rock-salt MgS [Fm-3m, No. 225]; G0W0+BSE; n(589 nm) with excitonic effects: 2.481 [measured: refractive index = 2.271 (B1, at 589 nm)]